Simulation summary

the transition state of the gas-phase protolysis MoH2Cp2 + HCl → MoHCp2Cl + H2, singlet path by ωB97X-D3(BJ) => imaginary-mode wavenumber (magnitude) 626 cm-1, Mo–H distance for the extra bond between the two reactants 2.39 Å, Mayer bond order of the additional Mo–H bond between the two reactants 0.16, Hirshfeld charge of the first reactant fragment 0.56 e
transition state of the gas-phase reaction HCl + Si(OSiH3)3 → H + SiCl(OSiH3)3, doublet path; second reactant: a molecular model of an E′ centre, which is a threefold Si with an unpaired electron; surface modeled: silica by ωB97X-D3(BJ) => imaginary-mode wavenumber (magnitude) 404 cm-1, H–Si distance for the extra bond between the two reactants 3.87 Å, Mayer bond order of the additional H–Si bond between the two reactants 0.13, Hirshfeld charge of the first reactant fragment -0.04 e, net spin population (α − β) on the first reactant moiety 0.49
transition state for the gas-phase protolysis reaction TaCl5 + N2H4 → Ta(NH2NH)Cl4 + HCl, step 2 of 2 along the singlet reaction coordinate by ωB97X-D3(BJ) => imaginary-mode wavenumber (magnitude) 154 cm-1, Cl–H distance for the extra bond between the two reactants 2.25 Å, Mayer bond order of the additional Cl–H bond between the two reactants 0.16, Hirshfeld charge of the first reactant fragment -0.32 e
transition state on the gas-phase abstraction pathway from SiF4 + H to SiF3 + HF, doublet PES by ωB97X-D3(BJ) => imaginary-mode wavenumber (magnitude) 814 cm-1, Si–H distance for the extra bond between the two reactants 1.71 Å, Mayer bond order of the additional Si–H bond between the two reactants 0.53, Hirshfeld charge of the first reactant fragment -0.10 e, net spin population (α − β) on the first reactant moiety 0.79
the transition state of the gas-phase abstraction Ru(cymene)(chd) + H → Ru(cyclo[C(C(CH3)2)CHCHC(CH3)CHCH])(chd) + H2, doublet path; chd: 1,3-cyclohexadiene, cymene: p-cymene by ωB97X-D3(BJ) => imaginary-mode wavenumber (magnitude) 1257 cm-1, Hirshfeld charge of the first reactant fragment 0.03 e, net spin population (α − β) on the first reactant moiety 0.54
transition state of the gas-phase ligand exchange Ni(acac)2 + BH3 → NiH(acac) + BH2OC(CH3)(CHC(CH3)(O)), triplet path, step 2 of 2; acac: acetylacetonate by ωB97X-D3(BJ) => imaginary-mode wavenumber (magnitude) 469 cm-1, Ni–B distance for the extra bond between the two reactants 2.43 Å, Mayer bond order of the additional Ni–B bond between the two reactants 0.22, Hirshfeld charge of the first reactant fragment 0.14 e, net spin population (α − β) on the first reactant moiety 1.83
gas-phase TS connecting the reactants SiCl(CH3)3 and Si(OH)(OSiH3)3 with the products Si(OH)(CH3)3 and SiCl(OSiH3)3, singlet path; second reactant: a molecular model of a lone silanol; surface modeled: silica by ωB97X-D3(BJ) => imaginary-mode wavenumber (magnitude) 103 cm-1, Hirshfeld charge of the first reactant fragment -0.04 e
saddle point for MoCl5 + Si(NH2)4 → Mo(NHSi(NH2)3)Cl4 + HCl on the gas-phase potential energy surface, doublet path; second reactant: a molecular model of an amino group; surface modeled: silicon nitride by ωB97X-V (remark: another of the model's groups binds in the highest saddle, which may lie too low) => imaginary-mode wavenumber (magnitude) 136 cm-1, Mo–N distance for the extra bond between the two reactants 2.34 Å, Mayer bond order of the additional Mo–N bond between the two reactants 0.48, Hirshfeld charge of the first reactant fragment -0.38 e, net spin population (α − β) on the first reactant moiety 0.99
the transition state of the gas-phase ligand exchange TaI5 + SiH3N(CH3)2 → Ta(N(CH3)2)I4 + SiH3I, singlet path by ωB97X-D3(BJ) => imaginary-mode wavenumber (magnitude) 119 cm-1, Hirshfeld charge of the first reactant fragment 0.09 e
transition state of the gas-phase ligand exchange SiCl4 + Al(N(CH3)2)3 → SiCl3N(CH3)2 + Al(N(CH3)2)2Cl, on the singlet surface by ωB97X-D3(BJ) => imaginary-mode wavenumber (magnitude) 108 cm-1, Hirshfeld charge of the first reactant fragment 0.16 e
transition state of the gas-phase ligand exchange SiH3N(CH3)2 + Zn(C2H5)2 → SiH2(CH2CH3)(N(CH3)2) + ZnH(C2H5), on the singlet surface by ωB97X-D3(BJ) => imaginary-mode wavenumber (magnitude) 391 cm-1, N–Zn distance for the extra bond between the two reactants 2.10 Å, Mayer bond order of the additional N–Zn bond between the two reactants 0.37, Si–Zn distance for the extra bond between the two reactants 2.46 Å, Mayer bond order of the additional Si–Zn bond between the two reactants 0.27, Hirshfeld charge of the first reactant fragment -0.08 e
transition state of the gas-phase reaction MoOCl4 + B(OH)(OSiH3)2 → Mo(OB(OSiH3)2)(OH)Cl4, singlet path; second reactant: a molecular model of boron's hydroxyl; surface modeled: silica by ωB97X-V => imaginary-mode wavenumber (magnitude) 1323 cm-1, Hirshfeld charge of the first reactant fragment 0.07 e